| formula | case | method | remark | result |
|---|---|---|---|---|
| reaction Ru(dmpd)2* → Ru(CH3C(CH2)CHC(CH2)CH2)(dmpd)* + H* on Ru(10-15) precovered with 1.2 dmpd per nm² | 1.69 nm² cell, dmpd: 2,4-dimethylpentadienyl | harmonic transition-state theory on r²SCAN+rVV10//rev-vdW-DF2 | the same calculation in rev-vdW-DF2 missed its lab check on clean surfaces' barriers; an adsorbed state may be short-lived; may be too fast, as any rise to the separated fragments isn't counted | log10 of the forward rate constant in s⁻¹ (200 °C) 11.0; log10 of the forward rate constant in s⁻¹ (300 °C) 11.3; log10 of the forward rate constant in s⁻¹ (400 °C) 11.5 |
| HCOOH* dissociation into COOH* + H* on the Rh(111) surface at an acac coverage of 1.3 nm⁻² | 1.57 nm² cell, acac: acetylacetonate | harmonic transition-state theory on r²SCAN+rVV10//rev-vdW-DF2 | the same calculation in rev-vdW-DF2 missed its lab check on clean surfaces' barriers; the slab's lower magnetic state isn't used | log10 of the forward rate constant in s⁻¹ (200 °C) 9.0; log10 of the forward rate constant in s⁻¹ (300 °C) 9.6; log10 of the forward rate constant in s⁻¹ (400 °C) 10.1; log10 of the backward rate constant in s⁻¹ (300 °C, per site at unit coverages) 2.2 |
| Hf(HI)(NH)I$_2$* dissociation into Hf(NH)I$_2$* and HI* on the Hf/N-terminated HfN(100) surface | - | harmonic transition-state theory on r²SCAN+rVV10//rev-vdW-DF2 | the same calculation in rev-vdW-DF2 missed its lab check on barriers; freeing the products takes more than this barrier; a reactant or product has no intact minimum | log10 of the forward rate constant in s⁻¹ (200 °C) 10.5; log10 of the forward rate constant in s⁻¹ (300 °C) 10.9; log10 of the forward rate constant in s⁻¹ (400 °C) 11.2 |
| HCOOH* → COOH* + H* on Ir(111) precovered with 2.9 CH$_2$CHCH$_2$/nm² | surface cell area 1.03 nm² | harmonic transition-state theory on optB88-vdW//rev-vdW-DF2 | the same calculation in rev-vdW-DF2 missed its lab check on clean surfaces' barriers | log10 of the forward rate constant in s⁻¹ (200 °C) 3.8; log10 of the forward rate constant in s⁻¹ (300 °C) 5.2; log10 of the forward rate constant in s⁻¹ (400 °C) 6.2; log10 of the backward rate constant in s⁻¹ (300 °C, per site at unit coverages) 0.0 |
| reaction Co(CH3CH(CH3)NC(CH2)NCH(CH3)CH3)(iPr-amd)* → Co(iPr-amd)* + CH3CH(CH3)NC(CH2)NCH(CH3)CH3* on Co/Si-terminated CoSi2(110) | iPr-amd: N,N'-diisopropylacetamidinate | harmonic transition-state theory on RPBE//rev-vdW-DF2 | no saddle was found on the path | log10 of the forward rate constant in s⁻¹ (200 °C) 7.8; log10 of the forward rate constant in s⁻¹ (300 °C) 8.7; log10 of the forward rate constant in s⁻¹ (400 °C) 9.4; log10 of the backward rate constant in s⁻¹ (300 °C, per site at unit coverages) -11.9 |
| decomposition of surface-bound SiH$_3$Cl to surface-bound SiH$_3$ and Cl on Si-terminated IrSi(011) (b < a < c) bearing an Si precoverage of 7.6 per nm² | surface cell area 1.57 nm² | harmonic transition-state theory on RPBE//rev-vdW-DF2 | the reactant is unbound in this method, so this means little | log10 of the forward rate constant in s⁻¹ (200 °C) 4.6; log10 of the forward rate constant in s⁻¹ (300 °C) 5.9; log10 of the forward rate constant in s⁻¹ (400 °C) 6.8 |
| reaction Ni(iPr-dad)* → Ni* + iPr-dad* on Al-terminated NiAl(100) | iPr-dad: 1,4-diisopropyl-1,4-diazabutadiene | harmonic transition-state theory on rev-vdW-DF2 | this method missed its lab check on barriers; the saddle has no imaginary mode on a rigid slab; the barrier may be too low, as DFT didn't follow the whole path; an earlier saddle may be higher | log10 of the forward rate constant in s⁻¹ (200 °C) 5.1; log10 of the forward rate constant in s⁻¹ (300 °C) 6.3; log10 of the forward rate constant in s⁻¹ (400 °C) 7.3; log10 of the backward rate constant in s⁻¹ (300 °C, per site at unit coverages) 2.8 |
| the reaction CH3CHCH* → CH2CHCH* + H* on Ni/Si-terminated NiSi(010) (axes b < a < c) | - | harmonic transition-state theory on RPBE//rev-vdW-DF2 | - | log10 of the forward rate constant in s⁻¹ (200 °C) 2.6; log10 of the forward rate constant in s⁻¹ (300 °C) 4.3; log10 of the forward rate constant in s⁻¹ (400 °C) 5.5; log10 of the backward rate constant in s⁻¹ (300 °C, per site at unit coverages) 4.8 |
| reaction Si2Cl6* → 2 SiCl3* on Co/Si-terminated CoSi(100) precovered with 0.6 iPr-dad per nm² | 1.56 nm² cell, iPr-dad: 1,4-diisopropyl-1,4-diazabutadiene | harmonic transition-state theory on rev-vdW-DF2 | this method missed its lab check on clean surfaces' barriers; an adsorbed state may be short-lived; the saddle is mainly another motion than the bond's breaking; may be too fast, as any rise to the separated fragments isn't counted; further bonds break past the saddle | log10 of the forward rate constant in s⁻¹ (200 °C) 11.6; log10 of the forward rate constant in s⁻¹ (300 °C) 11.9; log10 of the forward rate constant in s⁻¹ (400 °C) 12.1 |
| Co(CO)$_3$(NO)* → Co(CO)$_2$(NO)* + CO* over CoAl(110) terminated by Al and Co, H precoverage 4.4 nm⁻² | surface cell area 0.91 nm² | harmonic transition-state theory on r²SCAN+rVV10//rev-vdW-DF2 | the same calculation in rev-vdW-DF2 missed its lab check on clean surfaces' barriers; the slab's lower magnetic state isn't used; may be too fast, as any rise to the separated fragments isn't counted | log10 of the forward rate constant in s⁻¹ (200 °C) 8.7; log10 of the forward rate constant in s⁻¹ (300 °C) 9.4; log10 of the forward rate constant in s⁻¹ (400 °C) 9.8; log10 of the reaction probability per collision from the gas (300 °C, if the layer doesn't block it) 0.0 |
| reaction Cu(P(CH3)3)(Cp)* → Cu(P(CH3)3)* + (Cp)* on Al-terminated θ-CuAl2(001) precovered with 3.3 (Cp) per nm² | surface cell area 1.83 nm² | harmonic transition-state theory on r²SCAN+rVV10//rev-vdW-DF2 | the same calculation in rev-vdW-DF2 missed its lab check on clean surfaces' barriers; the barrier may be far too high, as the path may not begin at the reactant's lowest pose; the surface itself rearranges; the layer rearranges into a higher form than its reference, and a lower one may exist; the search may have missed a lower arrangement of the layer; may be too fast, as any rise to the separated fragments isn't counted | log10 of the forward rate constant in s⁻¹ (200 °C) 7.6; log10 of the forward rate constant in s⁻¹ (300 °C) 8.1; log10 of the forward rate constant in s⁻¹ (400 °C) 8.5 |
| reaction Ti(N(CH3)2)2Cl2* → Ti(CH3NCH2)(N(CH3)2)Cl2* + H* on Al-terminated γ-TiAl(110) precovered with 3.7 CH3CH(CH2)CH3 per nm² | surface cell area 1.37 nm² | harmonic transition-state theory on optB88-vdW//rev-vdW-DF2 | the same calculation in rev-vdW-DF2 missed its lab check on clean surfaces' barriers; the surface itself rearranges; the barrier may be too high, as the path starts above the reactants' lowest state; the layer rearranges into a higher form than its reference, and a lower one may exist; may include a further rebuilding of the surface; may be too fast, as any rise to the separated fragments isn't counted | log10 of the forward rate constant in s⁻¹ (200 °C) -7.0; log10 of the forward rate constant in s⁻¹ (300 °C) -3.6; log10 of the forward rate constant in s⁻¹ (400 °C) -1.3 |
| the reaction Al(N(CH3)2)* → Al* + N(CH3)2* on Al/Rh-terminated RhAl(110) precovered with 15.8 Al per nm² | 1.01 nm² cell | harmonic transition-state theory on rev-vdW-DF2 | this method missed its lab check on clean surfaces' barriers; the surface itself rearranges | log10 of the forward rate constant in s⁻¹ (200 °C) 8.6; log10 of the forward rate constant in s⁻¹ (300 °C) 9.5; log10 of the forward rate constant in s⁻¹ (400 °C) 10.1; log10 of the backward rate constant in s⁻¹ (300 °C, per site at unit coverages) 12.4 |
| AlH(acac)* → AlH* + acac* on RuAl(110) (Al/Ru termination) | acac: acetylacetonate | harmonic transition-state theory on optB88-vdW//rev-vdW-DF2 | the same calculation in rev-vdW-DF2 missed its lab check on barriers; DFT didn't follow the whole path | log10 of the forward rate constant in s⁻¹ (200 °C) -4.6; log10 of the forward rate constant in s⁻¹ (300 °C) -1.8; log10 of the forward rate constant in s⁻¹ (400 °C) 0.2; log10 of the backward rate constant in s⁻¹ (300 °C, per site at unit coverages) 8.5 |
| SiH$_2$Cl–H bond-breaking step SiH$_3$Cl* → SiH$_2$Cl* + H* on Si-terminated NiSi$_2$(111) with 5.2 CH$_2$CHCH$_2$ nm⁻² preadsorbed | surface cell area 1.15 nm² | harmonic transition-state theory on rev-vdW-DF2 | this method missed its lab check on clean surfaces' barriers; the surface itself rearranges; the layer has a lower arrangement that the search missed; the layer rearranges into a higher form than its reference, and a lower one may exist; the search may have missed a lower arrangement of the layer | log10 of the forward rate constant in s⁻¹ (200 °C) -3.0; log10 of the forward rate constant in s⁻¹ (300 °C) -0.5; log10 of the forward rate constant in s⁻¹ (400 °C) 1.2; log10 of the backward rate constant in s⁻¹ (300 °C, per site at unit coverages) -4.3 |
| Ta(N(CH$_3$)$_2$)4(NH$_3$)* → Ta(N(CH$_3$)$_2$)4(NH$_2$)* + H* on ε-TaN(10$\bar{1}$1) (N-terminated) | - | harmonic transition-state theory on RPBE//rev-vdW-DF2 | - | log10 of the forward rate constant in s⁻¹ (200 °C) 10.3; log10 of the forward rate constant in s⁻¹ (300 °C) 10.8; log10 of the forward rate constant in s⁻¹ (400 °C) 11.1; log10 of the backward rate constant in s⁻¹ (300 °C, per site at unit coverages) -4.0 |
| reaction CH$_3$OH* → CH$_3$* + OH* on Mo/Si-terminated tetragonal MoSi$_2$(110) | - | harmonic transition-state theory on rev-vdW-DF2 | this method missed its lab check on barriers | log10 of the forward rate constant in s⁻¹ (200 °C) -1.9; log10 of the forward rate constant in s⁻¹ (300 °C) 0.8; log10 of the forward rate constant in s⁻¹ (400 °C) 2.8; log10 of the backward rate constant in s⁻¹ (300 °C, per site at unit coverages) -5.4; log10 of the reaction probability per collision from the gas (300 °C) -8.2 |
| the reaction SiCl* → Cl* + Si* on Ru/Si-terminated CsCl-type RuSi(110) precovered with 14.4 Si per nm² | 0.97 nm² cell | harmonic transition-state theory on RPBE//rev-vdW-DF2 | the surface itself rearranges; an adsorbed state may be short-lived; the barrier may be too high, as the path starts above the reactants' lowest state; the saddle has no imaginary mode on a rigid slab | log10 of the forward rate constant in s⁻¹ (200 °C) 2.0; log10 of the forward rate constant in s⁻¹ (300 °C) 3.9; log10 of the forward rate constant in s⁻¹ (400 °C) 5.3; log10 of the backward rate constant in s⁻¹ (300 °C, per site at unit coverages) 3.6 |
| reaction TiCpCl3* → TiCpCl2* + Cl* on Si-terminated C54-TiSi2(111) precovered with 7.3 CH3 per nm² | surface cell area 1.36 nm² | harmonic transition-state theory on rev-vdW-DF2 | this method missed its lab check on clean surfaces' barriers; the surface itself rearranges; the layer rearranges into a lower form than its reference; the barrier may be too high, as the path starts above the reactants' lowest state; counts from the reactant's rearranged layer; the top may be too high, as its layer is in a higher form than the reactant's; may include a further rebuilding of the surface; may be too fast, as any rise to the separated fragments isn't counted | log10 of the forward rate constant in s⁻¹ (200 °C) -0.1; log10 of the forward rate constant in s⁻¹ (300 °C) 2.0; log10 of the forward rate constant in s⁻¹ (400 °C) 3.6 |
| TaI$_2$(ads) → TaI(ads) + I(ads) on Al$_3$Ta(110) (Al termination, Al precoverage 17.2 nm⁻²) | surface cell area 1.4 nm² | harmonic transition-state theory on r²SCAN+rVV10//rev-vdW-DF2 | the same calculation in rev-vdW-DF2 missed its lab check on clean surfaces' barriers; the surface itself rearranges; an adsorbed state may be short-lived | log10 of the forward rate constant in s⁻¹ (200 °C) 9.3; log10 of the forward rate constant in s⁻¹ (300 °C) 10.0; log10 of the forward rate constant in s⁻¹ (400 °C) 10.6 |
| the reaction SiClF3* → SiClF2* + F* on Si-terminated Mo5Si3(110) | - | harmonic transition-state theory on optB88-vdW//rev-vdW-DF2 | the same calculation in rev-vdW-DF2 missed its lab check on barriers; DFT didn't follow the whole path | log10 of the forward rate constant in s⁻¹ (200 °C) 3.3; log10 of the forward rate constant in s⁻¹ (300 °C) 4.8; log10 of the forward rate constant in s⁻¹ (400 °C) 5.8; log10 of the backward rate constant in s⁻¹ (300 °C, per site at unit coverages) 1.1; log10 of the reaction probability per collision from the gas (300 °C) -8.1 |
| SiH$_2$I$_2$* dissociation into SiHI$_2$* and H* on Si-terminated NbSi$_2$(10$\bar{1}$2) with 6.5 preadsorbed Br atoms per nm² | surface cell area 1.53 nm² | harmonic transition-state theory on optB88-vdW//rev-vdW-DF2 | the same calculation in rev-vdW-DF2 missed its lab check on clean surfaces' barriers; the surface itself rearranges; the layer rearranges into a higher form than its reference, and a lower one may exist; the barrier may be far too high, as the top wasn't joined to the reactant; no saddle, as the path falls straight to the products | log10 of the forward rate constant in s⁻¹ (200 °C) -1.1; log10 of the forward rate constant in s⁻¹ (300 °C) 1.2; log10 of the forward rate constant in s⁻¹ (400 °C) 2.9; log10 of the backward rate constant in s⁻¹ (300 °C, per site at unit coverages) 4.7; log10 of the reaction probability per collision from the gas (300 °C, if the layer doesn't block it) -10.9 |
| reaction AlCl* → Al* + Cl* on Al/Cu-terminated η2-CuAl(001) (axes b < c < a) | - | harmonic transition-state theory on rev-vdW-DF2 | this method missed its lab check on barriers | log10 of the forward rate constant in s⁻¹ (200 °C) 9.3; log10 of the forward rate constant in s⁻¹ (300 °C) 9.9; log10 of the forward rate constant in s⁻¹ (400 °C) 10.3; log10 of the backward rate constant in s⁻¹ (300 °C, per site at unit coverages) 8.7; log10 of the reaction probability per collision from the gas (300 °C) 0.0 |
| reaction MoO2(CH3C(O)CHC(CH2)O)(acac)* → MoO2(acac)* + CH3C(O)CHC(CH2)O* on Mo(111) | acac: acetylacetonate | harmonic transition-state theory on RPBE//rev-vdW-DF2 | - | log10 of the forward rate constant in s⁻¹ (200 °C) 10.7; log10 of the forward rate constant in s⁻¹ (300 °C) 11.4; log10 of the forward rate constant in s⁻¹ (400 °C) 11.9 |
| Si$_3$H$_8$(ads) → SiH$_3$SiHSiH$_3$(ads) + H(ads) on Ni-terminated δ-Ni$_2$Si(100) (axes b < a < c), Si-precovered at 13.4 nm⁻² | surface cell area 1.05 nm² | harmonic transition-state theory on RPBE//rev-vdW-DF2 | the reactant is unbound in this method, so this means little | log10 of the forward rate constant in s⁻¹ (200 °C) 7.8; log10 of the forward rate constant in s⁻¹ (300 °C) 8.6; log10 of the forward rate constant in s⁻¹ (400 °C) 9.2 |
| WSi$_2$(112) surface reaction WOCl$_4$* → WCl$_4$* + O* (tetragonal structure, Si-terminated slab, 14.5 at./nm² of preadsorbed Si) | surface cell area 1.24 nm² | harmonic transition-state theory on r²SCAN+rVV10//rev-vdW-DF2 | the same calculation in rev-vdW-DF2 missed its lab check on clean surfaces' barriers; the surface itself rearranges; the layer rearranges into a lower form than its reference; the barrier may be too high, as the path starts above the reactants' lowest state; the saddle has no imaginary mode on a rigid slab; the search may have missed a lower arrangement of the layer; further bonds break past the saddle | log10 of the forward rate constant in s⁻¹ (200 °C) 7.0; log10 of the forward rate constant in s⁻¹ (300 °C) 8.1; log10 of the forward rate constant in s⁻¹ (400 °C) 8.8 |
| bond-breaking step that turns adsorbed SiClF$_2$ into adsorbed SiClF plus fluorine adatom on Si/Ti-terminated Ti$_5$Si$_3$(0001) | - | harmonic transition-state theory on r²SCAN+rVV10//rev-vdW-DF2 | the same calculation in rev-vdW-DF2 missed its lab check on barriers; run without spin, with rev-vdW-DF2's change with spin added; the program warned about an electronic state; no saddle was found on the path | log10 of the forward rate constant in s⁻¹ (200 °C) 7.1; log10 of the forward rate constant in s⁻¹ (300 °C) 8.3; log10 of the forward rate constant in s⁻¹ (400 °C) 9.2; log10 of the backward rate constant in s⁻¹ (300 °C, per site at unit coverages) -0.3 |
| Zr(CH$_3$)Br$_3$* → ZrBr$_3$* + CH$_3$* on D0₂₃ ZrAl$_3$(110) (Al-terminated) | - | harmonic transition-state theory on RPBE//rev-vdW-DF2 | the saddle has no imaginary mode on a rigid slab | log10 of the forward rate constant in s⁻¹ (200 °C) 8.7; log10 of the forward rate constant in s⁻¹ (300 °C) 9.7; log10 of the forward rate constant in s⁻¹ (400 °C) 10.3; log10 of the backward rate constant in s⁻¹ (300 °C, per site at unit coverages) 10.1 |
| the reaction ScI2* → ScI* + I* on Sc/Si-terminated ScSi(010) (axes c < a < b) | - | harmonic transition-state theory on RPBE//rev-vdW-DF2 | - | log10 of the forward rate constant in s⁻¹ (200 °C) 2.5; log10 of the forward rate constant in s⁻¹ (300 °C) 4.2; log10 of the forward rate constant in s⁻¹ (400 °C) 5.4; log10 of the backward rate constant in s⁻¹ (300 °C, per site at unit coverages) 9.0 |
| fragmentation of surface-bound SiH$_3$CH$_3$ into CH$_3$ and SiH$_3$ adsorbates on Si-terminated TaSi$_2$(10$\bar{1}$2) after preadsorption of 17.7 × 10¹⁴ Ta atoms/cm² | surface cell area 1.53 nm² | harmonic transition-state theory on optB88-vdW//rev-vdW-DF2 | the same calculation in rev-vdW-DF2 missed its lab check on clean surfaces' barriers; it may split as it lands; the layer has a lower arrangement that the search missed; the barrier may be too high, as the path starts above the reactants' lowest state | log10 of the forward rate constant in s⁻¹ (200 °C) 5.5; log10 of the forward rate constant in s⁻¹ (300 °C) 6.8; log10 of the forward rate constant in s⁻¹ (400 °C) 7.8 |